Crystal	Space group	Method	Remark	Result
Sn₃W(PO₄)₆	R3	DFT-r2SCAN	signs depend on the cell's orientation	Pockels coefficient r33 1.40 pm/V; Pockels coefficient r13 -1.24 pm/V; Pockels coefficient r22 -1.14 pm/V; Pockels coefficient r11 0.78 pm/V; Pockels coefficient r51 -0.28 pm/V; Pockels coefficient r41 -0.08 pm/V
Li2Si2O5	Ccc2	DFT-r2SCAN	signs depend on the cell's orientation	Pockels coefficient r33 -0.83 pm/V; Pockels coefficient r13 0.33 pm/V; Pockels coefficient r51 0.30 pm/V; Pockels coefficient r42 0.08 pm/V; Pockels coefficient r23 0.07 pm/V
NbO₂F	Cc	DFT-r2SCAN	signs depend on the cell's orientation	Pockels coefficient r31 -15.9 pm/V; Pockels coefficient r13 -7.56 pm/V; Pockels coefficient r42 -6.63 pm/V; Pockels coefficient r62 -5.59 pm/V
MgZn₂O₃	Cc	DFT-r2SCAN	signs depend on the cell's orientation	Pockels coefficient r33 -2.37 pm/V; Pockels coefficient r11 1.75 pm/V; Pockels coefficient r62 -1.73 pm/V; Pockels coefficient r21 -1.73 pm/V; Pockels coefficient r13 1.27 pm/V; Pockels coefficient r51 1.20 pm/V
BaAl₄Se₇	Pc	r2SCAN and r2SCAN+rVV10	signs depend on the cell's orientation	Pockels coefficient r33 -3.47 pm/V; Pockels coefficient r53 -1.82 pm/V; Pockels coefficient r13 1.74 pm/V; Pockels coefficient r42 1.61 pm/V; Pockels coefficient r51 1.55 pm/V; Pockels coefficient r23 1.44 pm/V
TiP₂S₆	R3	r2SCAN and r2SCAN+rVV10	signs depend on the cell's orientation	Pockels coefficient r22 -5.50 pm/V; Pockels coefficient r41 0.69 pm/V; Pockels coefficient r13 0.13 pm/V; Pockels coefficient r33 -0.09 pm/V; Pockels coefficient r11 -0.07 pm/V; Pockels coefficient r51 0.03 pm/V
ordered Cd₀.₅Zn₀.₅Se	Cm	r2SCAN and r2SCAN+rVV10	signs depend on the cell's orientation	Pockels coefficient r11 -3.26 pm/V; Pockels coefficient r42 2.76 pm/V; Pockels coefficient r23 2.46 pm/V; Pockels coefficient r31 1.97 pm/V; Pockels coefficient r53 1.90 pm/V; Pockels coefficient r33 -1.69 pm/V
CaAlSiH	P3m1	DFT-r2SCAN	signs depend on the cell's orientation	Pockels coefficient r33 -8.87 pm/V; Pockels coefficient r51 -0.61 pm/V; Pockels coefficient r22 0.35 pm/V; Pockels coefficient r13 -0.17 pm/V
Cu₃VTe₃Se	R3m	DFT-r2SCAN	signs depend on the cell's orientation	Pockels coefficient r33 -0.80 pm/V; Pockels coefficient r22 -0.76 pm/V; Pockels coefficient r13 0.21 pm/V; Pockels coefficient r51 -0.21 pm/V
Ag₂SiS₃	Cc	DFT-r2SCAN	signs depend on the cell's orientation	Pockels coefficient r13 1.08 pm/V; Pockels coefficient r33 -0.97 pm/V; Pockels coefficient r31 -0.82 pm/V; Pockels coefficient r53 -0.27 pm/V
ordered PbZr₀.₇₅Ti₀.₂₅O₃	P1	DFT-r2SCAN	signs depend on the cell's orientation	Pockels coefficient r43 5.36 pm/V; Pockels coefficient r41 4.52 pm/V; Pockels coefficient r13 2.82 pm/V; Pockels coefficient r51 2.75 pm/V; Pockels coefficient r23 -2.07 pm/V; Pockels coefficient r42 -1.83 pm/V
Sc₁₁Nb₃O₂₄	P1	DFT-r2SCAN	signs depend on the cell's orientation	Pockels coefficient r21 0.70 pm/V; Pockels coefficient r11 -0.68 pm/V; Pockels coefficient r41 -0.57 pm/V; Pockels coefficient r61 0.48 pm/V; Pockels coefficient r31 -0.33 pm/V; Pockels coefficient r42 -0.29 pm/V
monoclinic La₂Ti₂O₇	-	DFT-r2SCAN	signs depend on the cell's orientation	Pockels coefficient r43 0.54 pm/V; Pockels coefficient r41 -0.34 pm/V
BaAgAuGeS₄	C2	r2SCAN and r2SCAN+rVV10	signs depend on the cell's orientation	Pockels coefficient r43 5.38 pm/V; Pockels coefficient r61 -5.01 pm/V; Pockels coefficient r32 3.62 pm/V; Pockels coefficient r22 1.95 pm/V; Pockels coefficient r12 -1.69 pm/V; Pockels coefficient r41 -1.15 pm/V
Ge3Si13	P1	DFT-r2SCAN	signs depend on the cell's orientation	Pockels coefficient r51 0.00 pm/V; Pockels coefficient r21 0.00 pm/V; Pockels coefficient r62 0.00 pm/V; Pockels coefficient r61 0.00 pm/V; Pockels coefficient r12 0.00 pm/V; Pockels coefficient r53 0.00 pm/V
TlZnAsO₄	P2₁	DFT-r2SCAN	signs depend on the cell's orientation	Pockels coefficient r12 0.34 pm/V; Pockels coefficient r63 0.12 pm/V
InAl₂N₃	Cmc2₁	DFT-r2SCAN	signs depend on the cell's orientation	Pockels coefficient r33 -2.13 pm/V; Pockels coefficient r13 0.91 pm/V; Pockels coefficient r51 0.59 pm/V; Pockels coefficient r23 0.47 pm/V; Pockels coefficient r42 0.09 pm/V
GaAl3As4	P-43m	DFT-r2SCAN	signs depend on the cell's orientation	Pockels coefficient r41 -1.35 pm/V
CdZn₂S₃	Cc	DFT-r2SCAN	signs depend on the cell's orientation	Pockels coefficient r42 1.33 pm/V; Pockels coefficient r51 1.32 pm/V; Pockels coefficient r53 -0.06 pm/V; Pockels coefficient r31 0.01 pm/V
MgSb2F12	C2	r2SCAN and r2SCAN+rVV10	signs depend on the cell's orientation	Pockels coefficient r12 0.14 pm/V; Pockels coefficient r22 -0.12 pm/V; Pockels coefficient r41 0.07 pm/V; Pockels coefficient r61 0.06 pm/V; Pockels coefficient r52 -0.05 pm/V; Pockels coefficient r43 -0.03 pm/V
K₃B₆O₁₀Br	R3m	DFT-r2SCAN	signs depend on the cell's orientation	Pockels coefficient r22 -0.96 pm/V; Pockels coefficient r51 0.30 pm/V; Pockels coefficient r13 0.24 pm/V; Pockels coefficient r33 0.05 pm/V
CuBSeS	I2₁2₁2₁	DFT-r2SCAN	signs depend on the cell's orientation	Pockels coefficient r41 1.05 pm/V; Pockels coefficient r52 0.66 pm/V; Pockels coefficient r63 0.51 pm/V
Bi2OSe2	Cmc21	r2SCAN and r2SCAN+rVV10	signs depend on the cell's orientation	Pockels coefficient r33 -11.3 pm/V; Pockels coefficient r51 7.76 pm/V; Pockels coefficient r23 4.11 pm/V; Pockels coefficient r42 4.08 pm/V; Pockels coefficient r13 -0.27 pm/V
BaSiTeO₆	P312	DFT-r2SCAN	signs depend on the cell's orientation	Pockels coefficient r22 1.45 pm/V; Pockels coefficient r41 0.20 pm/V